DFT results

* on Cu(111), the step BH2OC(CH3)(CHC(CH3)(O))(a) → acac(a) + BH2(a), acac: acetylacetonate: harmonic transition-state theory on r2SCAN+rVV10//rev-vdW-DF2 (remark: the same calculation in rev-vdW-DF2 missed its lab check on barriers) log10 kf(200 °C) in s⁻¹ 3.6, log10 kf(300 °C) in s⁻¹ 5.3, log10 kf(400 °C) in s⁻¹ 6.5, log10 of the reverse rate constant in s⁻¹ at 300 °C, per site at unit coverages 9.7, base-10 logarithm of the reactive sticking coefficient at 300 °C -6.4
* the reaction BF2* → BF* + F* on Rh(111): RPBE//rev-vdW-DF2 forward activation barrier from the adsorbed reactant 1.02 eV
* rutile TiO2 with 1 Ti replaced by Si in a supercell of 8 formula units, P1 phase, epitaxially strained in the (101) plane to match MoO2: DD-PBE0 on r2SCAN+rVV10 geometries (remark: not checked against measurements) calculated E_gap 3.67 eV
* NH2 adsorbed on TiN(111), with a full layer of NH in the places of the next N, coverage 1.08 per nm², intact: rev-vdW-DF2 (remark: not checked against measurements; an idealized termination; at best metastable, as a reacted form is lower in r2SCAN+rVV10; a bond of the surface opens) binding energy to the surface (negative if bound) -1.71 eV
* homogeneous gas reaction in which PtCl2(CO) oxidatively adds HCl to afford PtHCl3(CO): ωB97X-D3(BJ) Hirshfeld atomic charge q(Pt) in the product 0.50 e
* dissociative electron attachment to gas-phase Cu(OAc)2 yielding rearranged Cu(OAc)⁻ and OAc: B2GP-PLYP-D3(BJ)//ωB97X-D3(BJ) (remark: not checked against measurements) 0 K thermochemical threshold energy 1.91 eV
* Cl adatom on Al-terminated Al3Ti(110): RPBE//rev-vdW-DF2 (remark: the same calculation in rev-vdW-DF2 missed its lab check) ΔE_ads (negative for stable adsorption) -3.33 eV, formation energy relative to HCl(g) and H2(g) -1.13 eV
* InGaZnO4 with an amorphous structure, In atom (with a share of the trapped electrons; neighbours O at 2.13, 2.15, 2.24, 2.31 and 2.52 Å; nearest metal In at 2.87 Å; 5.05 Å from the defect) at interstitial H (charge -1; as a hydroxyl; nearest metals Ga at 2.4 Å, Ga at 2.4 Å, Zn at 2.6 Å, Zn at 3.1 Å and Zn at 3.1 Å): DFT (r2SCAN) (remark: such values missed their lab check, which had only other elements; a learned potential made the glass; metals trap two of the electrons, and in HSE06 such forms are almost never as stable as charge +1; includes a lasting rearrangement of the glass) quadrupole coupling constant C_Q of ¹¹⁵In -253 MHz, η (EFG) 0.28